crystal & system & theory & remark & result \\
\hline
amorphous In-Ga oxide (In:Ga = 2:1) & O atom (bonded to 3 Ga; 2.60 Å from the defect) at an O vacancy (charge 0; the missing O was bonded to 2 In and 2 Ga; nearest metals Ga at 1.6 Å, Ga at 1.7 Å, In at 2.6 Å, In at 2.8 Å and Ga at 3.4 Å) & DFT (r2SCAN) & such values missed their lab check; a learned potential made the glass; includes a lasting rearrangement of the glass & NQCC C_Q for ¹⁷O 5.23 MHz; η$_{Q}$ 0.34 \\
amorphous-phase Ga$_{2}$O$_{3}$ & O atom (bonded to 3 Ga; 2.45 Å from the defect) at an O vacancy (charge 0; the missing O was bonded to 3 Ga; nearest metals Ga at 1.4 Å, Ga at 1.7 Å, Ga at 2.5 Å, Ga at 3.3 Å and Ga at 3.4 Å) & LAK on r2SCAN geometries & such values missed their lab check; a learned potential made the glass & NQCC C_Q for ¹⁷O 5.91 MHz \\
non-crystalline In-Zn oxide of metal composition In:Zn = 1:2 & O atom (bonded to 2 In and 2 Zn; 2.98 Å from the defect) at interstitial H (charge -1; as H on metal; nearest metals Zn at 1.6 Å, In at 1.8 Å, Zn at 2.4 Å, Zn at 2.9 Å and Zn at 3.1 Å) & DFT (r2SCAN) & such values missed their lab check; a learned potential made the glass; usually not the lowest form at this charge & NQCC C_Q for ¹⁷O 2.55 MHz; η$_{Q}$ 0.23 \\
amorphous-phase In$_{2}$O$_{3}$ & O atom (bonded to 4 In at 2.09 to 2.38 Å), quenched structure 6, no defects & LAK on r2SCAN geometries & such values missed their lab check; a learned potential made the glass & NQCC C_Q for ¹⁷O 2.55 MHz \\
amorphous indium gallium zinc oxide with an atomic ratio of In:Ga:Zn = 1:2:1 & O atom (bonded to 2 Ga and 1 Zn; 3.14 Å from the defect) at interstitial H (charge -1; as a hydroxyl; nearest metals Ga at 2.5 Å, In at 2.7 Å, In at 3.0 Å, Ga at 3.1 Å and Zn at 3.1 Å) & HSE06 on r2SCAN geometries & such values missed their lab check; a learned potential made the glass; it may ionize in a larger cell; metals trap two of the electrons, and in HSE06 such forms are almost never as stable as charge +1 & NQCC C_Q for ¹⁷O 5.27 MHz \\
amorphous indium gallium zinc oxide with an atomic ratio of In:Ga:Zn = 5:1:3 & O atom (bonded to 4 In; 3.07 Å from the defect) at an O vacancy (charge +2; the missing O was bonded to 3 In and 1 Zn; nearest metals Zn at 2.2 Å, In at 2.4 Å, In at 2.5 Å, In at 2.6 Å and In at 3.0 Å) & LAK on r2SCAN geometries & such values missed their lab check; a learned potential made the glass & NQCC C_Q for ¹⁷O 2.75 MHz \\
amorphous indium gallium zinc oxide with an atomic ratio of In:Ga:Zn = 5:1:6 & O atom (bonded to 3 In; 3.95 Å from the defect) at interstitial H (charge -1; as a hydroxyl; nearest metals Zn at 2.4 Å, Zn at 2.4 Å, In at 2.6 Å, In at 2.7 Å and Ga at 3.1 Å) & HSE06 on r2SCAN geometries & such values missed their lab check; a learned potential made the glass; it may ionize in a larger cell; metals trap two of the electrons, and in HSE06 such forms are almost never as stable as charge +1 & NQCC C_Q for ¹⁷O 5.16 MHz \\
amorphous indium gallium zinc oxide with an atomic ratio of In:Ga:Zn = 2:3:1 & O atom (bonded to 2 In and 1 Ga; 3.11 Å from the defect) at interstitial H (charge +1; as a hydroxyl; nearest metals Ga at 2.6 Å, In at 2.7 Å, In at 2.7 Å, Zn at 3.2 Å and Ga at 3.2 Å) & HSE06 on r2SCAN geometries & such values missed their lab check; a learned potential made the glass; includes a lasting rearrangement of the glass & NQCC C_Q for ¹⁷O 5.48 MHz \\
non-crystalline Ga-Zn oxide of metal composition Ga:Zn = 1:2 & O atom (bonded to 1 Ga and 3 Zn; 3.12 Å from the defect) at an O vacancy holding two H (charge 0; as two H on metals; the missing O was bonded to 1 Ga and 3 Zn; nearest metals Ga at 1.8 Å, Zn at 2.1 Å, Zn at 2.2 Å, Zn at 3.1 Å and Zn at 3.2 Å) & HSE06 on r2SCAN geometries & such values missed their lab check; a learned potential made the glass; includes a lasting rearrangement of the glass; the sign means little, as η is near 1 & NQCC C_Q for ¹⁷O -2.03 MHz \\
InGaZnO$_{4}$ (amorphous, quench rate = 3 K/ps) & O atom (bonded to 3 Ga; 3.09 Å from the defect) at an O vacancy holding one H (charge -1; as H on metal; the missing O was bonded to 2 In and 1 Zn; nearest metals In at 1.8 Å, In at 1.9 Å, Zn at 2.2 Å, Ga at 3.3 Å and Zn at 3.5 Å) & HSE06 on r2SCAN geometries & such values missed their lab check; a learned potential made the glass; it may ionize in a larger cell; metals trap two of the electrons, and in HSE06 such forms are almost never as stable as charge +1 & NQCC C_Q for ¹⁷O 5.48 MHz \\
non-crystalline Ga-Zn oxide of metal composition Ga:Zn = 2:1 & O atom (bonded to 3 Ga; 2.71 Å from the defect) at an O vacancy (charge 0; the missing O was bonded to 2 Ga and 1 Zn; nearest metals Ga at 1.4 Å, Ga at 1.7 Å, Zn at 2.3 Å, Ga at 3.1 Å and Ga at 3.1 Å) & LAK on r2SCAN geometries & such values missed their lab check; a learned potential made the glass & NQCC C_Q for ¹⁷O 4.27 MHz \\
non-crystalline In-Zn oxide of metal composition In:Zn = 1:5 & O atom (bonded to 2 In and 2 Zn at 2.03 to 2.17 Å), quenched structure 4, no defects & r2SCAN with semicore states & such values missed their lab check; a learned potential made the glass & NQCC C_Q for ¹⁷O 2.64 MHz \\
non-crystalline In-Ga oxide of metal composition In:Ga = 3:1 & O atom (bonded to 3 In; 2.40 Å from the defect) at interstitial H (charge -1; as a hydroxyl; nearest metals In at 2.5 Å, Ga at 2.7 Å, In at 2.8 Å, In at 2.8 Å and In at 3.1 Å) & LAK on r2SCAN geometries & such values missed their lab check; a learned potential made the glass; metals trap two of the electrons, and in HSE06 such forms are almost never as stable as charge +1 & NQCC C_Q for ¹⁷O 3.35 MHz \\
amorphous In-Ga-Zn oxide (In:Ga:Zn = 1:4:1) & O atom (bonded to 2 Ga and 2 Zn; 2.60 Å from the defect) at interstitial H (charge -1; as H on metal; nearest metals Ga at 1.6 Å, Zn at 1.8 Å, Ga at 2.8 Å, Ga at 2.9 Å and Ga at 3.0 Å) & HSE06 on r2SCAN geometries & such values missed their lab check; a learned potential made the glass; usually not the lowest form at this charge & NQCC C_Q for ¹⁷O 3.96 MHz \\
non-crystalline In-Ga oxide of metal composition In:Ga = 1:2 & O atom (bonded to 3 In and 1 Ga; to 2 In and 1 Ga without the defect; 2.84 Å from the defect) at an O vacancy with one H 3.6 Å away (charge -1; as H on metal; the missing O was bonded to 1 In and 2 Ga; the metals nearest to the vacant site are In at 1.5 Å, Ga at 1.7 Å, In at 2.5 Å, Ga at 3.0 Å and Ga at 3.3 Å) & HSE06 on r2SCAN geometries & such values missed their lab check; a learned potential made the glass; metals trap two of the electrons, and in HSE06 such forms are almost never as stable as charge +1 & NQCC C_Q for ¹⁷O -1.68 MHz \\
amorphous indium gallium zinc oxide with an atomic ratio of In:Ga:Zn = 3:1:1 & O atom (bonded to 3 In and 1 Ga; 3.40 Å from the defect) at interstitial H (charge -1; as a hydroxyl; nearest metals Ga at 2.5 Å, In at 2.7 Å, Ga at 2.7 Å, In at 2.9 Å and Ga at 3.1 Å) & HSE06 on r2SCAN geometries & such values missed their lab check; a learned potential made the glass; it may ionize in a larger cell; metals trap two of the electrons, and in HSE06 such forms are almost never as stable as charge +1; includes a lasting rearrangement of the glass & NQCC C_Q for ¹⁷O 2.24 MHz \\